Q: What does RPBE give for Si substituting for Mo at the asymmetric 60° grain boundary (-9 3 4)/(-5 -1 20) in C11b MoSi2 (lowest arrangement found, 6.63 antisite atoms per nm²) (remark: not checked against measurements; a lower structure may exist)?
A: The segregation energy from a substitutional site in bulk MoSi2 (negative if bound) (mean per antisite atom) is -2.83 eV.